DFT results

HSE gives an N dangling bond (backed by two Si) near the interface of Si₃N₄ on the polar faces of GaN (3.3 Å into the amorphous Si3N4 from interface 1, the Ga face, (0001), of GaN against Si3N4, total charge 0, reaction: N• + H2 → N-H + H) (remark: one path at one site in one model; not checked against measurements) a formation energy of the initial state from the neutral dangling bond and gas-phase H₂ of 0.51 eV, a TS energy referenced to the separated reactants, neutral dangling bond and gas-phase H₂ of 0.74 eV, a formation energy of the final state from the neutral dangling bond and gas-phase H₂ of -0.06 eV and a ΔE_rxn (separated reactants → separated products) of -0.25 eV.